Computed values

| crystal | case | functional | remark | isotropic ¹¹⁵In hyperfine coupling [MHz] | principal ¹¹⁵In hyperfine value (smallest in size) [MHz] | principal ¹¹⁵In hyperfine value (middle in size) [MHz] | principal ¹¹⁵In hyperfine value (largest in size) [MHz] |
|---|---|---|---|---|---|---|---|
| a-InGaZnO<sub>4</sub> (low density, 5.24 g/cc) | In atom (neighbours O at 2.12, 2.25, 2.26 and 2.38 Å; nearest metal Zn at 2.96 Å; 2.42 Å from the defect) with the most spin in its sphere at an O vacancy holding one H (charge 0; as H on metal; the missing O was bonded to 2 In and 2 Zn; nearest metals In at 2.1 Å, Zn at 2.4 Å, In at 2.4 Å, Zn at 2.6 Å and Ga at 4.1 Å) | HSE06 on r2SCAN geometries | not checked against measurements; a learned potential made the glass; this method's Ga and In couplings were 30 to 70% too small in two measured radicals; the isotropic part lacks core polarization; this form is never the stable one in HSE06 | 5609 | 5526 | 5535 | 5765 |